Calculated properties

With r²SCAN, we obtain for Sc6Sn2Si (P-62m, No. 189) a ħω_p (intraband, unscreened) of 1.66 eV, a minimum principal-axis bare plasma energy ħω_p,min of 1.19 eV, a lowest volume plasmon energy Ep of 14.45 eV, a solar absorptivity of the opaque material of 53 %, a T_lum (film thickness 10 nm) of 27 % and a hyperbolic window width of 0.00 eV. Calculations on FePd2 (I4/mmm) with r²SCAN yield a ħω_p (intraband, unscreened) of 6.80 eV, a minimum principal-axis bare plasma energy ħω_p,min of 5.89 eV, a lowest volume plasmon energy Ep of 8.40 eV, a −ε1/ε2 at 633 nm of 0.46, a solar absorptivity of the opaque material of 32 % and a T_lum (film thickness 10 nm) of 21 %. With r²SCAN, we obtain for Y2HfN3 (P-3m1, No. 164) a ħω_p (intraband, unscreened) of 5.19 eV, a minimum principal-axis bare plasma energy ħω_p,min of 4.65 eV, a lowest volume plasmon energy Ep of 2.04 eV, a width of the transparency window above the plasmon of 0.72 eV, a −ε1/ε2 at 633 nm of 1.4 and a solar absorptivity of the opaque material of 41 %. Calculations on YCuSi (P6_3/mmc, No. 194) with r²SCAN yield a ħω_p (intraband, unscreened) of 2.87 eV, a minimum principal-axis bare plasma energy ħω_p,min of 2.14 eV, a lowest volume plasmon energy Ep of 14.92 eV, a −ε1/ε2 at 633 nm of 0.62, a solar absorptivity of the opaque material of 46 % and a T_lum (film thickness 10 nm) of 47 %. Calculations on Mo2MnB2 (Immm, No. 71) with r²SCAN yield a ħω_p (intraband, unscreened) of 4.69 eV, a minimum principal-axis bare plasma energy ħω_p,min of 4.48 eV, a solar absorptivity of the opaque material of 41 %, a T_lum (film thickness 10 nm) of 19 %, a hyperbolic window width of 0.00 eV and an average interband contribution to Im(ε) in the 800–2500 nm range of 38. With r²SCAN, we obtain for V7Ga3H2 (Cmmm, No. 65) a ħω_p (intraband, unscreened) of 2.86 eV, a minimum principal-axis bare plasma energy ħω_p,min of 2.33 eV, a lowest volume plasmon energy Ep of 19.65 eV, a −ε1/ε2 at 633 nm of 0.10, a solar absorptivity of the opaque material of 40 % and a T_lum (film thickness 10 nm) of 20 %. With r2SCAN+rVV10, we obtain for Sc4BiSb3 (I4/mmm, No. 139) a ħω_p (intraband, unscreened) of 2.63 eV, a lowest volume plasmon energy Ep of 15.58 eV, a solar absorptivity of the opaque material of 55 %, a T_lum (film thickness 10 nm) of 28 %, a hyperbolic window width of 0.00 eV and an average interband contribution to Im(ε) in the 800–2500 nm range of 12. Calculations on CaPd2Ag10 (Fmmm, No. 69) with r²SCAN yield a ħω_p (intraband, unscreened) of 5.74 eV, a minimum principal-axis bare plasma energy ħω_p,min of 5.64 eV, a lowest volume plasmon energy Ep of 7.18 eV, a −ε1/ε2 at 633 nm of 1.5, a solar absorptivity of the opaque material of 25 % and a T_lum (film thickness 10 nm) of 45 %. Calculations on Ca2Rh2Ga3Sn (Cm, No. 8) with r²SCAN yield a ħω_p (intraband, unscreened) of 4.69 eV, a minimum principal-axis bare plasma energy ħω_p,min of 3.41 eV, a lowest volume plasmon energy Ep of 13.57 eV, a −ε1/ε2 at 633 nm of 0.39, a solar absorptivity of the opaque material of 40 % and a T_lum (film thickness 10 nm) of 38 %. Calculations on Hf3Ir3GaGe2 (P-62m, No. 189) with r²SCAN yield a ħω_p (intraband, unscreened) of 3.45 eV, a minimum principal-axis bare plasma energy ħω_p,min of 2.09 eV, a lowest volume plasmon energy Ep of 21.43 eV, a solar absorptivity of the opaque material of 50 %, a T_lum (film thickness 10 nm) of 24 % and a hyperbolic window width of 0.16 eV. Calculations on Sr3Ag11 (Immm) with r²SCAN yield a ħω_p (intraband, unscreened) of 4.91 eV, a minimum principal-axis bare plasma energy ħω_p,min of 4.64 eV, a lowest volume plasmon energy Ep of 7.50 eV, a −ε1/ε2 at 633 nm of 1.5, a solar absorptivity of the opaque material of 25 % and a T_lum (film thickness 10 nm) of 42 %. With r²SCAN, we obtain for ScCuAuGa (F-43m, No. 216) a ħω_p (intraband, unscreened) of 5.12 eV, a lowest volume plasmon energy Ep of 13.52 eV, a −ε1/ε2 at 633 nm of 0.56, a solar absorptivity of the opaque material of 41 %, a T_lum (film thickness 10 nm) of 27 % and an average interband contribution to Im(ε) in the 800–2500 nm range of 23.